First-principles data

## saddle point for the gas-phase WOCl4 + HBr → WOBrCl3 + HCl protonolysis reaction, singlet reaction channel
ωB97X-D3(BJ) results
length of the breaking W–Cl bond: 2.57 Å
W-Cl Mayer bond order (breaking bond): 0.53
length of the breaking H–Br bond: 1.81 Å
H-Br Mayer bond order (breaking bond): 0.35
bond-forming W···Br distance: 2.75 Å
Mayer bond order (MBO) of the W–Br bond being formed: 0.57

## intermediate in the gas-phase ligand-exchange reaction WH2(O)Cl2 + BH3 → WH3(O)Cl + BH2Cl, S = 0, new bonds formed and old bonds not yet broken
ωB97X-D3(BJ) results
W–Cl distance (bond broken in the reaction): 2.62 Å
Mayer bond order for the tungsten–chlorine bond that undergoes cleavage in the reaction: 0.34
B–H distance (bond broken in the reaction): 1.30 Å
Mayer bond order for the boron–hydrogen bond that undergoes cleavage in the reaction: 0.59
d(W–H) for the bond formed by the reaction: 1.89 Å
MBO(W–H) for the bond formed during the reaction: 0.35